Calculated properties

| compound | symmetry | case | method | remark | result |
|---|---|---|---|---|---|
| wurtzite GaN | P63mc | Tc on Ga's site, charge +2, spin 1, about C3v symmetry, nucleus: Ga with 4 N at 1.92 to 2.02 Å, 3.24 Å from the atom with the most spin, mean of 6 alike | hybrid DFT (HSE06) | - | ⁶⁹Ga nuclear quadrupole coupling eQV_zz/h 28.5 MHz; η_EFG 0.17; spin density integrated over the atom's Voronoi cell 0.012 electrons; integrated s spin density inside the atomic PAW sphere 0.003 electrons; p-orbital spin population in the atom's PAW sphere 0.009 electrons; atomic d spin population ρ_d (PAW sphere) 0.001 electrons |
| isolated slab with 5 metal-atom layers built from bulk P42/nmc HfO2 in the (101) orientation | - | indexed with a = 3.6 Å, b = 3.6 Å, c = 5.2 Å, O adatoms in a peroxo configuration, 1 per 45 Å² cell on each face | r²SCAN on r²SCAN+rVV10 geometries | not checked against measurements; the bare film is only metastable | oxygen adsorption energy E_ads per adatom in the peroxo configuration, with respect to the clean film and O2 (exothermic if negative) -0.097 eV |
| the reaction CH2CH2NH2* → CHCH2NH2* + H* on Co/Si-terminated CoSi2(110) | - | - | harmonic transition-state theory on rev-vdW-DF2 | this method missed its lab check on barriers | log10 k_fwd (s⁻¹) at 200 °C 5.2; log10 k_fwd (s⁻¹) at 300 °C 6.6; log10 k_fwd (s⁻¹) at 400 °C 7.6; log10(k_rev/s⁻¹) at 300 °C, per site at unit coverages 7.3 |
| the reaction RhCl(PF3)2* → Rh(PF3)2* + Cl* on Rh(211) precovered with 5.6 Cl per nm² | - | 1.78 nm² cell | RPBE//rev-vdW-DF2 | the saddle has no imaginary mode on a rigid slab | energy of the activated complex relative to the reactant in the gas phase -0.14 eV |
| bare Cu(100) surface | - | surface Cu atom (bonded to 8 Cu, and to Si of the adsorbate; level with the adsorbate-free surface's top heavy atom; one of 2 alike) beside reacted Si2Cl6 (split into Cl5Si2 (on Cu) and Cl (on Cu)), adsorbate coverage of 0.99 per nm² | RPBE ΔSCF on r²SCAN+rVV10 geometries | its lab check passed, but had no case like this; other products may be lower | Cu 2p3/2 binding energy (referenced to the Fermi level, calibrated to one measured line) 932.87 eV; Cu 2p3/2 relative binding energy (substrate line set to zero) 0.06 eV |
| a single W adatom on Mo(110) with Ru in a quarter of its top layer | - | - | r²SCAN+rVV10 | not checked against measurements; the added element's arrangement is assumed | lowest hopping diffusion barrier 1.179 eV; E_exch, barrier for swapping with a top-layer atom 1.716 eV |
| Si4O5N2 (amorphous) | - | one NH3 molecule, at one cell's bottleneck, in a ring of 7 Si, 3 N and 4 O atoms, centred 1.95 Å from the nearest atom of the undisturbed glass, closest contact H to O 2.32 Å | rev-vdW-DF2 on r²SCAN+rVV10 geometries | not checked against measurements; a learned potential made the glass | percolation barrier for permeation through the glass, measured from the free gas 0.66 eV; percolation barrier for diffusion through the glass, measured from the deepest site 2.49 eV |
| hafnon (hafnium silicate) | - | complex of P on the Si site and P on the Si site, charge -1, spin 1/2, about C1 symmetry, nucleus: P with 4 O at 1.68 to 1.74 Å and 1 P at 2.23 Å, part of the defect and with the most spin | DD-PBE0 on HSE06 geometries | this charge is never the stable one; the isotropic part lacks core polarization | isotropic ³¹P hyperfine coupling constant 2833 MHz; b(³¹P) (A∥ = a + 2b) 128 MHz |
| W vacancy (V_W) close to the interface between amorphous HfO2 and the underlying monolayer WSe2 | - | 3.2 Å into the 2D WSe2 monolayer from interface 1, 6 Se nearest neighbours | HISS | one site in one model; the carrier is trapped on other atoms nearby; the same calculation in HSE06 missed its lab check | E(-1/-2) − E_v, 1L-WSe2 0.79 eV |
| O-transfer channel of the gas-phase IrCl3 + N2O reaction leading to IrOCl3 + N2 | - | - | ωB97X-D3(BJ) | - | S(TS) − S(separated reactants) at 298 K and 1 bar on the singlet spin surface -147.2 J/(mol K); ZPE correction to the singlet barrier height measured from the isolated reactants -5.1 kJ/mol |
| Si3N4/Al0.25Ga0.75N stack with interfaces on the polar Al0.25Ga0.75N faces | - | N atom (bonded to 1 Si at 1.78 Å, 1 Al at 1.92 Å and 2 Ga at 1.99 to 2.07 Å; 0.0 Å from the defect's centre; 0.6 Å into the Al0.25Ga0.75N from the interface at the N face (000-1) of Al0.25Ga0.75N) at an N dangling bond (backed by two Ga and one Al) (charge +1; 0.6 Å into the Al0.25Ga0.75N from the interface at the N face (000-1) of Al0.25Ga0.75N) in a stack | r²SCAN ΔSCF on HSE06 geometries | atoms' shifts narrowly missed their lab check; one small model of the interface; the defect has rebonded away from its first site | ΔE_B(N 1s) with respect to the mean E_B inside the Al0.25Ga0.75N without the defect 1.03 eV |
| polar tetragonal (P4mm) PbTiO3(001) slab between the (001) faces of two short-circuited rhodium electrodes | - | 16 cation planes thick, ending in TiO2 below and PbO above, fcc Rh strained to fit the film, abrupt single-domain model, polarized toward the top interface | RPBE on r²SCAN+rVV10 geometries | not checked against measurements | out-of-plane electric field in the film (negative when opposite to the polarization) 0.0 MV/cm |
| AlN (aluminum nitride) | P6_3mc | N_i at the threading screw dislocation (b = c), Burgers vector b = [0001], ξ ∥ [0001], most stable core structure found, defect spacing of 10.0 Å along the dislocation line | HSE06 on r²SCAN geometries | not checked against measurements | stable q (core site, E_F − E_V = E_g/2) -1 e; lowest-formation-energy charge state in the bulk crystal, E_F at midgap -1 e; (+1/-1) transition level above the bulk valence band maximum for the defect at the dislocation core 2.57 eV; Fermi level above the bulk VBM at which the defect in the bulk changes between charge states +2 and +1 0.40 eV; Fermi level above the bulk VBM at which the defect in the bulk changes between charge states +1 and 0 2.19 eV; Fermi level above the bulk VBM at which the defect in the bulk changes between charge states 0 and -1 2.71 eV |
| gas-phase abstraction Sc(Me-amd)Cp2 + H → Sc(CH3NC(CH2)NCH3)Cp2 + H2 | - | Me-amd: N,N'-dimethylacetamidinate | PBE0-D3(BJ)//ωB97X-D3(BJ) | the same calculation in ωB97M-V missed its lab check on activation energies | ΔH‡(298 K) relative to separated reactants on the doublet surface 17.3 kJ/mol |
| HfZrO4 (HZO) | Pc | complex of F on the O site and Ga on the Hf site, polar orthorhombic phase, Hf and Zr in alternate (001) planes, charge -1, spin 1/2, on the O site with 2 Hf and 1 Zr at a mean 2.11 Å, about C1 symmetry, nucleus: Zr with 7 O at 2.01 to 2.30 Å, 3.45 Å from the atom with the most spin | PBEsol on HSE06 geometries | this charge is never the stable one; the sign means little, as η is near 1 | quadrupolar coupling constant of ⁹¹Zr 25.5 MHz |
| the reaction CH3CH2CH2* → CH3CH2CH* + H* on Al/Cu-terminated η2-CuAl(001) (axes b < c < a) | - | - | rev-vdW-DF2 | this method missed its lab check; the barrier may be too low, as DFT didn't follow the whole path | barrier height from the adsorbed reactant to the transition state 1.82 eV |